| crystal | system | functional | remark | bond length Sn-N [Å] | bond length Sn-Si (to the surface) [Å] | height above the adsorbate-free surface's top heavy atom [Å] |
|---|---|---|---|---|---|---|
| clean C54 TiSi₂(001) surface | Sn atom (in C2H6NSn; bonded to N, and to Si of the surface) of reacted Sn(NMe2)4 (split into C2H6NSn (on Si and Ti), 2 × C2H6N (on Ti) and C2H6N (on Si)), 0.64 nm⁻² coverage | r2SCAN+rVV10 | the thin slab distorts; the surface is metastable, as it has a lower form; other products may be lower | 2.14 | 2.74 | 2.4 |